Simulation summary

Q: What does WC give for Na2 S2 Zn1 (P2_1/c)?
A: The calculated direct band gap is 2.163 eV.

Task: estimate the MACE-MPA-0 (machine-learned potential) result for Tl2ClI (Amm2) (-1.5% uniaxial strain along [100]) (remark: without LO-TO splitting).
Answer: maximum zone-center phonon frequency (no LO-TO splitting) 118 cm-1

Task: estimate the DFT (LDA) result for Ba2 Cu1 Hg1 O4 (P4/mmm) (+1.5% biaxial strain in the (001) plane).
Answer: lattice parameter along the a axis 3.859 angstrom, unit-cell parameter c 9.307 angstrom, ρ_calc 7.220 g/cm^3, ⟨d_NN⟩ 2.124 angstrom, minimum first-shell coordination distance d_min of O 1.930 angstrom and d_max from O to its first coordination shell 1.956 angstrom
In the lab, unstrained Ba2 Cu1 Hg1 O4 (P4/mmm) shows a = 3.878, c = 9.507 Å.

Task: estimate the SevenNet-l3i5 (machine-learned potential) result for Cu2 Ga1 O4 Sc1 (P-3m1) (remark: without LO-TO splitting).
Answer: maximum zone-center phonon frequency (no LO-TO splitting) 730 cm-1

Task: estimate the DFT-r2SCAN result for Pd1 Ru1 Si1 (P-62m) (+2% biaxial strain in the (0001) plane).
Answer: D(E) averaged from about 0.2 eV below to about 0.2 eV above E_F 0.557 states/eV per atom, near-E_F spin polarization -8.57 % and max. atomic spin moment m_s 0.446 μB

Task: estimate the DFT (LDA) result for Al3 Ga3 In2 N8 (Cm) (+1.5% uniaxial strain along [001], other dimensions held).
Answer: calculated band gap 1.2 eV

Task: estimate the PET-MAD-S 1.6 (machine-learned potential) result for Mo1 Pt1 Se4 (P2/m) (remark: doubtful: it includes the strain energy of another functional's geometry).
Answer: formation energy -0.4 eV/atom

Task: estimate the PW91 result for O8 Sn1 W3 (R-3) (on the lattice of Zr3SnO8).
Answer: D(E) averaged from about 0.4 eV below to about 0.4 eV above E_F 0.397 states/eV per atom

Q: What does rev-vdW-DF2 give for Mo4 S3 Se5 (Cm)?
A: The formation energy is -0.8 eV/atom.

Task: estimate the SCAN result for D022 ZrAl3 (on the lattice of ZrGa3).
Answer: D(E) averaged from about 0.2 eV below to about 0.2 eV above E_F 0.294 states/eV per atom

Q: What does DFT (LDA) give for Re1 Te2 (Pa-3)?
A: The magnetic moment is 0.0 μB/atom.

Task: estimate the DFT (LDA) result for Ba1 Hf2 O6 Sr1 (P4/mmm) (+4.5% shear strain between [001] and [110]).
Answer: m_h* (harmonic average over directions) 1.287 m_e